Simulation summary

According to r2SCAN meta-GGA, Y$_3$As$_2$P (No. 70) has a calculated band gap of 0.0 eV. Experimentally, NaClO4·H2O (C2/c) has a formation enthalpy of -678 kJ/mol for NaClO4(H2O), or -0.781 eV/atom (monoclinic, 298 K). At the r2SCAN meta-GGA level, NaClO4·H2O (C2/c) shows a formation energy of -0.8 eV per atom. At the r²SCAN+rVV10 level, Ca3La3YS8 (R-3m) shows an interband ε2 (3 eV) of 0.29 and an interband ε2 (5 eV) of 4.1. When Ba2GeO4 (orthorhombic, Pnma) is measured, the refractive index is 1.83 (at 589 nm, least principal value). At the r²SCAN shifted to the HSE06 gap level, Ba$_2$GeO$_4$ (No. 14) shows a refractive index at 589 nm (at 15° from c) of 1.84, a refractive index at 589 nm (at 43° from a) of 1.85 and a refractive index at 589 nm (along b) of 1.88.